Computed values

According to DD-RSH-CAM with spin-orbit coupling, trigonal CdGeTe2 [P3m1] has a calculated DD-RSH-CAM minimum direct gap minus fundamental gap of 0.31 eV.
At the r2SCAN level, the (20-1) face of monoclinic NiV2Se6 [C2/m] (non-spin-polarized) shows a surface energy of 0.06 J m⁻².
At the HSE06 level, orthorhombic Li3InP2 [Cmce] shows a net magnetic moment μ of 0.00 μ_B/atom.
According to r2SCAN, Pr2Co2Al [C2/c] has an incompressibility of 66 GPa.
According to r2SCAN+rVV10, tetragonal YPd2Au [P4/mmm] has a net magnetic moment μ of 0.00 μ_B/atom.
At the r2SCAN level, the (11-1) face of monoclinic K4ZnOS2 [P21/c] shows an ionization potential (IP) of 3.12 eV.
According to Boltzmann equation in PET-MAD, on a structure that the potential relaxed and DFT didn't, Zn3P2 [P42/nmc] (temperature: 300) has an off-diagonal share of the lattice thermal conductivity at 300 K in an MLIP-based BTE calculation of 54.16 %, a relative contribution of four-phonon processes to the scattering of heat-carrying modes at 300 K, from the Boltzmann transport equation with a machine-learned potential of 21.5 %, a phonon mean free path at 50% cumulative lattice thermal conductivity at 300 K (BTE, machine-learning potential) of 1.4 nm, an a-axis lattice thermal conductivity at 300 K (BTE, machine-learned potential) of 0.85 W/mK, a MLIP-based phonon thermal conductivity in the b direction at 300 K from Boltzmann transport theory of 0.85 W/mK and a κL along c at 300 K (MLIP-BTE) of 0.64 W/mK.
At the perturbation theory (r2SCAN) level, Sn3S4 [C2/m] shows an ε∞ used in AMSET of 13.1.
According to r2SCAN, tetragonal Fe3Pd2 [P4/mmm] has a density of 9.50 g/cc, an energy above the lowest-energy combination of other phases of 2 meV/atom, a cohesion energy of 4.54 eV atom⁻¹ and a total DOS at the Fermi energy of 0.62 per eV per atom.
According to r2SCAN, the (100) face of orthorhombic CdSb2 [Pna21] has a surface energy of 0.26 J m⁻².
According to r2SCAN, the (31-1) face of monoclinic U2Cr2C3 [C2/m] has a surface energy of 1.73 J m⁻².
At the r2SCAN level, tetragonal HfNbCu [P4/nmm] shows a net magnetic moment μ of 0.00 μ_B/atom.
At the r2SCAN level, MgZnBr4 [P2/m] shows a modulus of rigidity of 9 GPa and a Young modulus of 22 GPa.
According to r2SCAN+rVV10, the (105) face of orthorhombic BaBe8As2P4 [Immm] has a surface energy of 0.80 J m⁻².
At the HSE06 level, monoclinic NaBiSe2 [C2/c] (carriers: electrons) shows a smallest HSE06 direct gap between the first and second conduction bands near the band edge (up to 5 eV) of 0.43 eV.
According to r2SCAN+rVV10, cubic Au3NbTe4 [P-43m] (temperature: 300) has a lattice contribution to the c-axis thermal conductivity at 300 K from Boltzmann transport theory at the r2SCAN level of 2.64 W/mK.